Computed values

At the DFT (PBEsol) level, Ti2HfCN2 in Imm2 (-0.5% uniaxial strain along [100]) shows a longest Hf bond length in the first coordination shell of 2.218 Å and a mean transverse strain ε_trans of 0.110 %.
According to PBE+D3(BJ), ordered HfS1.25Te0.75 in Pm (-1.5% axial strain in the [010] direction) has a longest Hf bond length in the first coordination shell of 2.894 Å and a mean transverse strain ε_trans of 0.276 %.
According to DFT (PBE), orthorhombic-II HfO2 has a longest Hf bond length in the first coordination shell of 2.272 Å.
At the DFT (PBEsol) level, HfTiN2 in C2 (-1.2% biaxial strain in the (001) plane) shows a longest Hf bond length in the first coordination shell of 2.216 Å and a lattice strain Δd/d_0 of the (001) planes of 0.976 %.
At the DFT (PBEsol) level, ordered SrHf0.5Ti0.5O3 in Pmm2 ((100) biaxial strain, ε = -1.5%) shows a longest Hf bond length in the first coordination shell of 2.034 Å and a lattice strain Δd/d_0 of the (100) planes of 0.815 %.
According to DFT (PBE), HfZr3O8 in Amm2 (+2.25% uniaxial strain along [010]) has a longest Hf bond length in the first coordination shell of 2.093 Å and a mean transverse strain ε_trans of -0.722 %.
At the DFT (r2SCAN) level, Hf4ZrN5 in Immm (+1.5% biaxial strain in the (001) plane) shows a longest Hf bond length in the first coordination shell of 2.298 Å and a lattice strain Δd/d_0 of the (001) planes of -1.076 %.
At the r²SCAN+D3(BJ) level, Hf2TiS6 in C2/m ((001) biaxial strain, ε = +2%) shows a longest Hf bond length in the first coordination shell of 2.564 Å and a lattice strain Δd/d_0 of the (001) planes of -0.895 %.
At the PBE+D3(BJ) level, Hf2SnPtS8 in P2/m (-0.8% axial strain in the [100] direction) shows a longest Hf bond length in the first coordination shell of 2.543 Å and a mean transverse strain ε_trans of 0.186 %.
At the DFT (PBEsol) level, HfTiO4 in Pmn21 (+3% uniaxial strain along [010]) shows a longest Hf bond length in the first coordination shell of 2.064 Å and a mean transverse strain ε_trans of -1.308 %.
According to DFT (PBE), ordered Hf0.25Zr0.25Ti0.5Si in Pm ((001) biaxial strain, ε = -0.5%) has a longest Hf bond length in the first coordination shell of 2.842 Å and a lattice strain Δd/d_0 of the (001) planes of 0.441 %.
According to DFT (PBE), HfNbGe2Si2 in C2 (+1% axial strain in the [010] direction) has a longest Hf bond length in the first coordination shell of 3.371 Å and a mean transverse strain ε_trans of -0.109 %.
According to PBE+D3(BJ), ordered Hf0.75Zr0.25S2 in C2/m (+2% axial strain in the [001] direction) has a longest Hf bond length in the first coordination shell of 2.556 Å and a mean transverse strain ε_trans of -0.340 %.
At the DFT (PBE) level, MgHfSi2O7 in C2 ((010) biaxial strain, ε = +1.2%) shows a longest Hf bond length in the first coordination shell of 2.163 Å and a lattice strain Δd/d_0 of the (010) planes of -1.023 %.
At the DFT (PBEsol) level, SrHfNi4Si4 in C2/m ((010) biaxial strain, ε = -1.5%) shows a longest Hf bond length in the first coordination shell of 3.103 Å and a lattice strain Δd/d_0 of the (010) planes of 1.281 %.
At the DFT (LDA) level, HfNbV2O8 in P2/m ((001) biaxial strain, ε = +3%) shows a longest Hf bond length in the first coordination shell of 2.081 Å and a lattice strain Δd/d_0 of the (001) planes of -4.038 %.
At the DFT (PBEsol) level, HfTiV2O8 in Cm (-1.2% biaxial strain in the (010) plane) shows a longest Hf bond length in the first coordination shell of 2.106 Å and a lattice strain Δd/d_0 of the (010) planes of 0.801 %.
At the DFT (PBE) level, HfZrO4 in P21 (+0.8% biaxial strain in the (100) plane) shows a longest Hf bond length in the first coordination shell of 2.291 Å and a lattice strain Δd/d_0 of the (100) planes of -0.586 %.
At the PBE+D3(BJ) level, HfZr3S2Se6 in Pm (+3% uniaxial strain along [010]) shows a longest Hf bond length in the first coordination shell of 2.705 Å and a mean transverse strain ε_trans of -0.550 %.
At the DFT (PBEsol) level, Hf3Nb2Mo3N8 in Pm (+3% axial strain in the [100] direction) shows a longest Hf bond length in the first coordination shell of 2.304 Å and a mean transverse strain ε_trans of -0.767 %.